DFT results

Crystal & Symmetry & Functional & Volume per atom [Å^3/atom] \\
\hline
TiTaMo₄ & P4/mmm & revTPSS & 15.8 \\
Zr₂Si₂Te₃S₄ & P1̄ & r²SCAN+rVV10 & 28.5 \\
Sc3HfHgB7 & P-3 & r²SCAN & 11.4 \\
Nb₃B₂ & P4/mbm & r²SCAN & 12.7 \\
Mg8FeGa8Al7O32 & C2 & r²SCAN & 9.7 \\
SrLaMgSbO6 & P21 & HSE & 12.6 \\
ScAlW₃O₁₂ & P2₁3 & r²SCAN & 17.5 \\
W3BeB3 & Cmcm & r²SCAN & 10.0 \\
RbLiBa₂Hg₂Se₂S₂F₂ & C2/m & r²SCAN+rVV10 & 24.3 \\
Sr₄CaO₅ & P2/m & r²SCAN & 17.2 \\
Ti₃TaN₄ & R3̄m & r²SCAN & 9.8 \\
GaGeSe & R3̄m & HSE06+D3 & 23.3 \\
BaAl₂Si₃S₁₀ & P4/mcc & r²SCAN+rVV10 & 26.2 \\
AcSi & Cmcm & r²SCAN+rVV10 & 28.4 \\
BaTa₁₈Mo₁₆As₄ & P4/mmm & r²SCAN+rVV10 & 17.7 \\
Rb₂HgSe₂ & C2/m & r²SCAN+rVV10 & 39.6 \\